First-principles data

Al(N(CH₃)₂)2[CH3C(NCH3)2] surface species on the Al/Rh-terminated (110) facet of RhAl, Me-amd: N,N'-dimethylacetamidinate by optB88-vdW//rev-vdW-DF2 (remark: the same calculation in rev-vdW-DF2 missed its lab check) => energy of adsorption (negative = exothermic) -2.71 eV, formation energy (reference phases: Al(s), CH₄(g), NH₃(g), H₂(g)) 3.59 eV
AlN(0001) with NH₂ on three of every four top Al atoms and NH₃ on the fourth, with adsorbed H₂O, molecular adsorption, coverage 1.00 nm⁻² by RPA+rSE@PBEsol//r2SCAN+rVV10 (remark: not checked against measurements; the slab has an unscreened polarization field) => adsorption energy, defined as E(adsorbate/surface) − E(surface) − E(free adsorbate) -0.31 eV
SiI₄(ads) on Si-terminated t-MoSi₂(112) with preadsorbed Si (7.3 nm⁻²), periodic surface cell of 1.24 square nanometres by RPBE//rev-vdW-DF2 (remark: the same calculation in rev-vdW-DF2 missed its lab check on clean surfaces; the search may have missed a lower arrangement of the layer) => energy of adsorption (negative = exothermic) 0.35 eV
trisilylamine adsorbed on bare Cu(111), coverage 1.14 per nm², intact by vdW-DF2 (remark: the same calculation in r2SCAN+rVV10 missed its lab check) => adsorption energy, defined as E(adsorbate/surface) − E(surface) − E(free adsorbate) -0.47 eV
cyclo[CH(CH2CH3)CH2CH2CH2CH2] adsorbed on Ru(10-15) by rev-vdW-DF2 (remark: this method missed its lab check) => energy of adsorption (negative = exothermic) -1.06 eV, E_f (vs. CH₄(g), H₂(g)) 3.57 eV
Ir(acac)(CO)2 adsorbed on Ir(111) precovered with 5.6 CO per nm², 1.61 nm² cell, acac: acetylacetonate by rev-vdW-DF2 (remark: this method missed its lab check on clean surfaces) => energy of adsorption (negative = exothermic) -2.10 eV, E_ads − E_ads(clean surface), positive if weaker 0.89 eV
octafluorocyclobutane adsorbed on 4H-SiC(0001), with one H on each top Si atom, molecular adsorption, coverage 1.02 nm⁻² by rev-vdW-DF2//r2SCAN+rVV10 (remark: not checked against measurements) => adsorption energy, defined as E(adsorbate/surface) − E(surface) − E(free adsorbate) -0.22 eV
HCl adsorbed on TiN(111) with F occupying all sites of the next N layer, molecular adsorption, coverage 1.08 nm⁻² by r2SCAN+rVV10 (remark: not checked against measurements; an idealized termination) => adsorption energy, defined as E(adsorbate/surface) − E(surface) − E(free adsorbate) -0.15 eV
RuCpEt(CO)2 adsorbed on amorphous Si2N2O with 1.7 NH2, 3.4 OH and 3.4 NH per nm², molecular adsorption, coverage 0.85 nm⁻² by RPBE-D3//r2SCAN+rVV10 (remark: not checked against measurements; one small patch, and a learned potential made the glass; the surface is metastable, as it has a lower form) => adsorption energy, defined as E(adsorbate/surface) − E(surface) − E(free adsorbate) -0.81 eV
adsorbed N atom on amorphous Al₂O₃ (7.2 OH/nm²), 0.90 adsorbates per nm² by HSE06-D3//r2SCAN+rVV10 (remark: not checked against measurements; one small patch, and a learned potential made the glass; the surface is metastable, as it has a lower form; at best metastable, as a reacted form is lower in r2SCAN+rVV10; a bond of the surface opens) => adsorption energy, defined as E(adsorbate/surface) − E(surface) − E(free adsorbate) -1.10 eV, E_ads (vs. ½ N₂) 3.80 eV
acetic acid adsorbed on fluorinated rutile SnO2(110), with 4.7 terminal F and 4.7 bridging F per nm², coverage 0.78 per nm², intact by RPBE-D3//r2SCAN+rVV10 (remark: not checked against measurements; depends on the slab's thickness) => adsorption energy, defined as E(adsorbate/surface) − E(surface) − E(free adsorbate) -0.44 eV
NF₃/CoSi₂(111) adsorption system, bare substrate with Si-Co-Si trilayer termination, molecular adsorption, coverage 0.91 nm⁻² by rev-vdW-DF2 (remark: not checked against measurements; at best metastable, as a reacted form is lower in r2SCAN+rVV10) => adsorption energy, defined as E(adsorbate/surface) − E(surface) − E(free adsorbate) -0.14 eV
Si(OEt)4 adsorbed on β-Si3N4(0001) with 6.0 NH2 and 6.0 NH per nm², molecular adsorption, coverage 0.67 nm⁻² by RPBE-D3//r2SCAN+rVV10 (remark: not checked against measurements) => adsorption energy, defined as E(adsorbate/surface) − E(surface) − E(free adsorbate) -0.86 eV
CH₃/Si(100) adsorption system, bare p(2×2) substrate with buckled dimers, molecular adsorption, coverage 0.85 nm⁻² by r2SCAN+rVV10 (remark: this method missed its lab check) => adsorption energy, defined as E(adsorbate/surface) − E(surface) − E(free adsorbate) -3.11 eV
CF₃ adsorbed on α-cristobalite SiO₂(101) with 2.4 –OSi(CH3)3 and 2.4 –OH per nm², molecular adsorption, coverage 0.61 nm⁻² by ωB97M-V//r2SCAN+rVV10 (remark: not checked against measurements; one of several forms of this termination; at best metastable, as a reacted form is lower in r2SCAN+rVV10) => adsorption energy, defined as E(adsorbate/surface) − E(surface) − E(free adsorbate) -0.29 eV
HfCl₄ bound to hydroxylated monoclinic HfO₂(001), areal density of bridging OH 7.6/nm², molecular adsorption, coverage 0.95 nm⁻² by ωB97M-V//r2SCAN+rVV10 (remark: not checked against measurements; partly dissociated, with a bond stretched by over 18%) => adsorption energy, defined as E(adsorbate/surface) − E(surface) − E(free adsorbate) -3.08 eV
EtSH adsorbed on fluorinated β-Ga2O3(010), with 2.9 terminal F and 8.7 bridging F per nm², molecular adsorption, coverage 0.73 nm⁻² by HSE06-D3//r2SCAN+rVV10 (remark: not checked against measurements; the surface is metastable, as it has a lower form; a bond of the surface opens) => adsorption energy, defined as E(adsorbate/surface) − E(surface) − E(free adsorbate) -1.69 eV
GaMe3 adsorbed on bare cubic TaN(100), distorted, molecular adsorption, coverage 0.65 nm⁻² by rev-vdW-DF2 (remark: the same calculation in r2SCAN+rVV10 missed its lab check; the thin slab distorts; the surface is metastable, as it has a lower form) => adsorption energy, defined as E(adsorbate/surface) − E(surface) − E(free adsorbate) -1.32 eV
SiH₃(NiPr₂) on clean RuAl(110), molecular adsorption, coverage 1.00 nm⁻² by r2SCAN+rVV10 in VASP (remark: this method missed its lab check; at best metastable, as a reacted form is lower in r2SCAN+rVV10) => adsorption energy, defined as E(adsorbate/surface) − E(surface) − E(free adsorbate) -1.07 eV
CH₃NH₂ on Al-terminated θ-CuAl₂(001) by rev-vdW-DF2 (remark: this method missed its lab check) => energy of adsorption (negative = exothermic) -1.12 eV, formation energy w.r.t. CH₄(g) + NH₃(g) + H₂(g) -0.09 eV
NbCl₅ bound to hydroxylated monoclinic ZrO₂(1̄11), areal density of bridging OH 4.5/nm², molecular adsorption, coverage 0.75 nm⁻² by r2SCAN+rVV10 (remark: not checked against measurements; a bond of the surface opens) => adsorption energy, defined as E(adsorbate/surface) − E(surface) − E(free adsorbate) -2.90 eV
tBuOH adsorbed on Si0.5Ge0.5(100)-(2×1), with one H on each dimer atom, molecular adsorption, coverage 0.82 nm⁻² by HSE06-D3//r2SCAN+rVV10 (remark: not checked against measurements; one random arrangement of the alloy; at best metastable, as a reacted form is lower in r2SCAN+rVV10) => adsorption energy, defined as E(adsorbate/surface) − E(surface) − E(free adsorbate) -0.40 eV
SiH3(NEt2) adsorbed on bare anatase TiO2(101), molecular adsorption, coverage 0.86 nm⁻² by RPBE-D3//r2SCAN+rVV10 (remark: not checked against measurements) => adsorption energy, defined as E(adsorbate/surface) − E(surface) − E(free adsorbate) -0.97 eV
CF₄/Co(0001) adsorption system by RPBE//rev-vdW-DF2 (remark: the same calculation in rev-vdW-DF2 missed its lab check) => energy of adsorption (negative = exothermic) 0.06 eV, formation energy w.r.t. HF(g) + CH₄(g) + H₂(g) 3.03 eV
atomic F adsorbed on Ni-terminated δ-Ni2Si(100) (axes b < a < c) by RPBE//rev-vdW-DF2 (remark: the same calculation in rev-vdW-DF2 missed its lab check) => energy of adsorption (negative = exothermic) -4.26 eV, E_f (vs. HF(g), H₂(g)) -0.58 eV
atomic H adsorbed on InP(100)-(2×2), ending in P dimers with one H each, 0.72 adsorbates per nm² by r2SCAN+rVV10 (remark: not checked against measurements; a self-trapped state could be lower; the gap nearly closes, so it's sensitive to the cell and method) => adsorption energy, defined as E(adsorbate/surface) − E(surface) − E(free adsorbate) -1.62 eV, E_ads (vs. ½ H₂) 0.71 eV
H₂O on a (2×1)-O overlayer at threefold hollows on Mo(110), θ_O = 1/2 ML, molecular adsorption, coverage 0.89 nm⁻² by RPA@PBEsol//r2SCAN+rVV10 (remark: not checked against measurements) => adsorption energy, defined as E(adsorbate/surface) − E(surface) − E(free adsorbate) -0.59 eV
dicobalt hexacarbonyl tert-butylacetylene adsorbed on a free monolayer of MoS2, with one top S in 16 missing, molecular adsorption, coverage 0.72 nm⁻² by r2SCAN+rVV10 (remark: not checked against measurements) => adsorption energy, defined as E(adsorbate/surface) − E(surface) − E(free adsorbate) -0.91 eV
Al(N(CH₃)₂)Br₂* on Al-terminated Al₃Ti(110) by RPBE//rev-vdW-DF2 (remark: the same calculation in rev-vdW-DF2 missed its lab check) => energy of adsorption (negative = exothermic) -1.32 eV, ΔEf (vs. Al(s), HBr(g), CH₄(g), NH₃(g), H₂(g)) -1.30 eV
CF₂ adsorbed on germanium (100)-(2×1) terminated with one Cl per dimer atom, molecular adsorption, coverage 0.78 nm⁻² by ωB97M-V//r2SCAN+rVV10 (remark: not checked against measurements; distant slab atoms move, so it may depend on the cell's size; at best metastable, as a reacted form is lower in r2SCAN+rVV10; a bond of the surface opens) => adsorption energy, defined as E(adsorbate/surface) − E(surface) − E(free adsorbate) -0.47 eV
NO adsorbed on Mo/N-terminated β-Mo2N(001) by r2SCAN+rVV10//rev-vdW-DF2 (remark: the same calculation in rev-vdW-DF2 missed its lab check) => energy of adsorption (negative = exothermic) -3.85 eV, formation energy w.r.t. NH₃(g) + H₂O(g) + H₂(g) 0.60 eV
EtOH adsorbed on bare Pd(111), coverage 0.95 per nm², intact by vdW-DF2 (remark: the same calculation in r2SCAN+rVV10 missed its lab check) => adsorption energy, defined as E(adsorbate/surface) − E(surface) − E(free adsorbate) -0.53 eV